First-principles data

We ran harmonic transition-state theory on RPBE//rev-vdW-DF2 on the reaction AlH(CH3)F* → AlHF* + CH3* on Al/Rh-terminated RhAl(110) and found that its log10 of the forward rate constant in s⁻¹ (200 °C) is 3.5, its log10 of the forward rate constant in s⁻¹ (300 °C) is 5.1, its log10 of the forward rate constant in s⁻¹ (400 °C) is 6.2 and its log10 of the reaction probability per collision from the gas (300 °C) is 0.0.
When tetragonal Zr3Al2 (space group P42/mnm, tetragonal) (r2SCAN lattice parameters and atomic positions) is calculated with PBEsol + Boltzmann transport with a constant mean free path (remark: not checked against measurements), the transverse orbital magnetoresistance Δρ/ρ (averaged over three axes, with field times mean free path at 100 T nm) is 3.9 %, the transverse orbital magnetoresistance Δρ/ρ (averaged over three axes, with field times mean free path at 1000 T nm) is 71 %, the longitudinal orbital magnetoresistance Δρ/ρ (averaged over three axes, with field times mean free path at 100 T nm) is 1.9 % and the longitudinal orbital magnetoresistance Δρ/ρ (averaged over three axes, with field times mean free path at 1000 T nm) is 24 %.
When the NiO + Br channel of gas-phase NiOBr dissociation is calculated with ωB97M-V//ωB97X-D3(BJ) (remark: not checked against measurements), the bond dissociation energy at 0 K is 2.93 eV.
We ran r2SCAN on an In atom (bonded to 6 O; 2.08 Å from the defect) at an O vacancy holding one H (charge +1; as H on metal; the missing O was bonded to 1 In, 1 Ga and 2 Zn; nearest metals Ga at 1.9 Å, Zn at 2.0 Å, In at 2.1 Å, Zn at 2.6 Å and Ga at 3.5 Å) in a-InGaZnO4 obtained at a quenching rate of 270 K ps⁻¹ (remark: not checked against measurements; a learned potential made the glass; without the cell's charged background, about 0.2 eV higher per unit of positive charge; with the core hole its sign may differ) and found that its initial-state In 1s binding-energy shift (relative to its element's mean in the defect-free film) is 0.27 eV and its initial-state In 1s binding-energy shift (relative to the same atom without the defect) is 0.34 eV.